Simulation summary

Formula & Space group & System & Theory & Remark & Anisotropic ¹⁹⁵Pt hyperfine coupling constant b (A∥ = a + 2b) [MHz] \\
\hline
beta-Si$_3$N$_4$ & - & Pt interstitial (Pt$_{i}$), charge -1, spin 1/2, about C3h symmetry, nucleus: Pt with 9 N at 2.55 to 2.93 Å and 3 Si at 2.58 Å, part of the defect and with the most spin & r2SCAN on HSE06 geometries & transition-metal guests' couplings missed their lab check; this charge is never the stable one; the orbital term is left out, and may be large; in a test radical the isotropic part was over 25% off the all-electron value & 18.9 \\
Si-I & - & substitutional N next to substitutional Pt (N$_{Si}$–Pt$_{Si}$), charge 0, spin 1/2, about C1 symmetry, nucleus: Pt with 3 Si at 2.33 to 2.37 Å and 1 N at 2.48 Å, part of the defect and with the most spin & r2SCAN on HSE06 geometries & transition-metal guests' couplings missed their lab check; this charge is never the stable one; the orbital term is left out, and may be large; in a test radical the isotropic part was over 25% off the all-electron value & 258 \\
wurtzite ZnO & P63mc & Pt on Zn's site, charge +2, spin 1, about C3v symmetry, nucleus: Pt with 5 O at 2.00 to 2.03 Å, part of the defect and with the most spin & HSE06 hybrid DFT & transition-metal guests' couplings missed their lab check; the ground state is unsure; the orbital term is left out, and may be large & -277 \\